DFT results

* W5Mn intermetallic (No. 65): HSE06 (remark: doubtful) formation energy 0.21 eV/atom
* Sc2AuIn (P4/mmm): RPA@r2SCAN formation energy -0.63 eV/atom
* Hf2ZnAl (Amm2): MACE-MPA-0 (machine-learned potential) formation energy -0.30 eV/atom
* Al4CaCuPtSr (No. 5), C2 order: r2SCAN formation energy -0.62 eV/atom
* magnesium tin hydride MgSnH6 (No. 149): WC formation energy 0.18 eV/atom
* AsP5Sc8Te2 (No. 71): r2SCAN formation energy -1.60 eV/atom
* Se5TeTi3 (No. 146): vdW-DF-cx (remark: doubtful: it includes the strain energy of another functional's geometry) formation energy -1.12 eV/atom
* La2N2Se2Sn (No. 139): PBEsol formation energy -1.27 eV/atom
* Ru6CoAl intermetallic (No. 200): PBEsol formation energy 0.27 eV/atom
* Ca2Pb4Se3S3 (P2/m): r2SCAN formation energy -1.23 eV/atom
* S4Sn3Te2 (No. 156): rev-vdW-DF2 formation energy -0.31 eV/atom
* ordered HgSnS1.5Te0.5 (No. 8): PBEsol formation energy -0.27 eV/atom
* Y3Pt2Ni3 intermetallic (No. 189): LDA formation energy -0.72 eV/atom
* ordered GaTe0.5Se0.5 (No. 156): r2SCAN+D3(BJ) formation energy -0.52 eV/atom
* strontium gold tin selenide SrAu2SnSe4 (No. 23): PBEsol formation energy -0.62 eV/atom
* Fe3GeO4 (No. 121): PBEsol (remark: not the ground state) formation energy -0.80 eV/atom
* LaHgGa intermetallic (No. 194): HSE06 formation energy -0.66 eV/atom
* SbSeBr (P63mc): r2SCAN+D4 formation energy -0.54 eV/atom
* lanthanum yttrium aluminum oxide LaYAl2O6 (No. 51), Pmma order with 33% unlike pairs: LDA (remark: doubtful: it includes the strain energy of another functional's geometry) formation energy -3.66 eV/atom
* rubidium gold carbide RbAuC2 (No. 123): SOGGA11 (remark: doubtful: it relaxed to a cell whose proportions differ from the given one's by over 8%) formation energy 0.15 eV/atom
* ordered Mg0.8Hg0.2S (No. 166): BLYP (remark: doubtful: it includes the strain energy of another functional's geometry) formation energy -1.21 eV/atom
* ordered HgS0.4Se0.2Te0.4 (No. 12): MACE-MPA-0 (machine-learned potential) formation energy -0.02 eV/atom
* cadmium tin selenide CdSn3Se4 (No. 166): PET-OMAD-S (machine-learned potential) formation energy -0.45 eV/atom
* LiMgFeO3 (Imm2): PBEsol (remark: doubtful: it relaxed to a cell whose proportions differ from the given one's by over 8%) formation energy -2.00 eV/atom